DFT results

CaMgSe2 (R-3m) / diffusion Monte Carlo on cohesion (with LDA's fixed nodes, against r²SCAN+rVV10) / correction by diffusion Monte Carlo to the cohesive energy: -0.19 eV per atom
γ-LiBO2 / diffusion Monte Carlo on cohesion (with LDA's fixed nodes, against r²SCAN) / correction by diffusion Monte Carlo to the cohesive energy: 0.01 eV per atom
MgBe(SeO4)2 (P-4) / diffusion Monte Carlo on cohesion (with LDA's fixed nodes, against r²SCAN) / correction by diffusion Monte Carlo to the cohesive energy: -0.05 eV per atom
Be6P3N (P1) / diffusion Monte Carlo on cohesion (with LDA's fixed nodes, against r²SCAN) / correction by diffusion Monte Carlo to the cohesive energy: -0.26 eV per atom
beta-SeO2 (Pmc21) / diffusion Monte Carlo on cohesion (with LDA's fixed nodes, against r²SCAN+rVV10) / correction by diffusion Monte Carlo to the cohesive energy: -0.29 eV per atom
Al2Se3 (Cc) / diffusion Monte Carlo on cohesion (with LDA's fixed nodes, against r²SCAN) / correction by diffusion Monte Carlo to the cohesive energy: 0.05 eV per atom
B2N2Se (P1) / diffusion Monte Carlo on cohesion (with LDA's fixed nodes, against r²SCAN) / correction by diffusion Monte Carlo to the cohesive energy: -0.04 eV per atom
C9S (C2/m) / diffusion Monte Carlo on cohesion (with LDA's fixed nodes, against r²SCAN+rVV10) / correction by diffusion Monte Carlo to the cohesive energy: -0.09 eV per atom
Be4AlHC2O (P63mc) / diffusion Monte Carlo on cohesion (with LDA's fixed nodes, against r²SCAN) / correction by diffusion Monte Carlo to the cohesive energy: -0.20 eV per atom
wurtzite MgSe (P63mc) / diffusion Monte Carlo on cohesion (with LDA's fixed nodes, against r²SCAN+rVV10) / correction by diffusion Monte Carlo to the cohesive energy: -0.13 eV per atom
B3AsO6 (R3) / diffusion Monte Carlo on cohesion (with LDA's fixed nodes, against r²SCAN+rVV10) / correction by diffusion Monte Carlo to the cohesive energy: -0.11 eV per atom
Ba2CaC6O6N6 (R-3) / diffusion Monte Carlo on cohesion (with LDA's fixed nodes, against r²SCAN) / correction by diffusion Monte Carlo to the cohesive energy: -0.04 eV per atom